First-principles data

compound & case & method & remark & result \\
\hline
clean (010) facet of β-Ga2O3 & ligand transfer O* + CCl4 → O-CCl3* + Cl*, which hands Cl to a top Ga atom (originally bonded to 3 O), 1.37 nm² supercell & r2SCAN+rVV10 & the surface is metastable, as it has a lower form & r(Cl–Ga) for the newly formed bond, product 2.31 Å; r(C–O) for the newly formed bond, product 1.31 Å \\
5-fold site on the GaF3(01-12) surface & ligand transfer F* + SiCl4 → Cl* + SiFCl3, which hands Cl to a top Ga atom (originally bonded to 5 F), 2.01 nm² supercell & r2SCAN+rVV10 & - & r(Cl–Ga) for the newly formed bond, product 2.53 Å \\